free-standing (-111) slab of monoclinic (P21/c) Hf0.5Zr0.5O2 with 6 cation layers, Hf and Zr in alternate planes, 2×1 cell, bare, doped with 2 Y for Hf and 1 O vacancy per 88 Å² cell, dopants in the middle layers
functional: LDA on r²SCAN+rVV10 geometries
remark: not checked against measurements
ΔE_sol (host + bixbyite Y2O3 → doped host + monoclinic HfO2): 0.687 eV per Y
size of the change in the vacuum-level discontinuity caused by doping: 0.16 eV

free-standing (-111) slab of monoclinic (P21/c) ZrO2 with 6 cation layers, bare, doped with 1 Y for Zr and 1 interstitial H per 44 Å² cell, dopants in the second cation layer
functional: one-shot HSE06 on r²SCAN+rVV10 orbitals and geometries
remark: not checked against measurements
ΔE_sol for host + bixbyite Y2O3 + H2O → doped host + monoclinic ZrO2: 0.236 eV per Y